Simulation summary

compound  symmetry  theory  mean imaginary dielectric constant ε₂ due to interband transitions at wavelengths of 800 to 2500 nm
monoclinic Ag1 Mg1 Pt1  C2/m  DFT-r2SCAN  25
triclinic N1 Rh1 Zr6  P-1  DFT-r2SCAN  41
CaPtGaSn  C2/m  DFT-r2SCAN  30
monoclinic In1 Pa1 Tc1  C2/m  DFT-r2SCAN  35
LaCo3Si2  Imma  DFT-r2SCAN  37
rhombohedral Ga2 Ir3 Ti2  R-3m  DFT-r2SCAN  19
monoclinic Nb2 Pd6 Pt1  C2/m  DFT-r2SCAN  51
rhombohedral Al1 Li2 Mg1 Pd4  R-3m  DFT-r2SCAN  36
tetragonal Mn1 Ru3 V4  P4/mmm  DFT-r2SCAN  37
hexagonal Pb1 Se2 Ta1  P-6m2  DFT-r2SCAN  11
orthorhombic Mo8 V3 W1  Immm  DFT-r2SCAN  35
tetragonal Ir2 La1 Ti1 Zn1  I-4m2  DFT-r2SCAN  40
orthorhombic Er1 Rh3 Si2  Imma  DFT-r2SCAN  34
tetragonal Hf1 Mn1 Ni6  P4/mmm  DFT-r2SCAN  37
monoclinic Al1 Ru1 Ti6  C2/m  DFT-r2SCAN  44
Y2Pt2Sn  Cmmm  DFT-r2SCAN  23
tetragonal Os2 Si2 Sm1  I4/mmm  DFT-r2SCAN  23
rhombohedral Ag2 La2 Pt15  R-3m  DFT-r2SCAN  53
NiGeTe  P21/c  DFT-r2SCAN  32
tetragonal Ga2 Sc1 Zr2  P4/mbm  DFT-r2SCAN  37
orthorhombic Cu1 Rh2 Sn2  Pmma  DFT-r2SCAN  25
tetragonal As4 Cu2 La1 Sc1  P4mm  DFT-r2SCAN  18
rhombohedral Au1 Cu1 Pd2  R-3m  DFT-r2SCAN  33
trigonal Hf3 N2  P-3m1  DFT-r2SCAN  29
Y2Ni3IrP4  P-4m2  DFT-r2SCAN  32
monoclinic ordered Sc3SiSe0.5S1.5  C2/m  DFT-r2SCAN  12
monoclinic ordered Sc3GeTe1.5Se0.5  C2/m  DFT-r2SCAN  7.1
orthorhombic Ag6 Au5 Sb1  Immm  DFT-r2SCAN  52
orthorhombic Fr1 Pd2 Sb1  Pmmn  r2SCAN+rVV10  10
BaCaZn17  R3m  DFT-r2SCAN  59
tetragonal Pu1 Te2  P4/nmm  r2SCAN+rVV10  12
monoclinic Ge3 Ru1 Sc3  C2/m  DFT-r2SCAN  29